First-principles data

| Crystal | Symmetry | System | Functional | Remark | Electron effective mass [m_0] |
|---|---|---|---|---|---|
| Ag$_{2}$Al$_{2}$STe$_{3}$ | C2, no. 5 | - | OFR2 | - | 0.16 |
| Pb$_{5}$STe$_{3}$Se | Imm2, no. 44 | - | DFT (r2SCAN) | - | 0.19 |
| AgBSe$_{2}$ | I-42d, no. 122 | - | MS1 | - | 0.23 |
| Cs2KMoBr3Cl3 | Fmm2 | - | optPBE-vdW | doubtful | 2.04 |
| ordered MgSe$_{0.5}$Te$_{0.5}$ | R-3m, no. 166 | - | TASK | - | 0.30 |
| MgCd2SSe2 | Imm2 | - | DFT (r2SCAN) | - | 0.17 |
| ordered K$_{0.5}$Na$_{1.5}$O | Imma, no. 74 | - | r²SCAN+D3(BJ) | - | 0.37 |
| SnO | Pca2$_{1}$, no. 29 | 2D slab, 1 ML | rev-vdW-DF2 | - | 0.76 |
| Zn$_{3}$CdHg$_{2}$O$_{6}$ | Cm, no. 8 | - | DFT (r2SCAN) | - | 0.24 |
| HfSeH$_{2}$ | R-3m, no. 166 | 2D slab, 1 ML | HSE06+D3 | - | 0.86 |
| Ge$_{6}$SnSe$_{8}$ | R-3, no. 148 | 2D slab, 1 ML | HISS | - | 0.36 |
| ordered HfS$_{1.5}$Se$_{0.5}$ | Pm, no. 6 | 2D slab, 3L | rVV10 | - | 0.43 |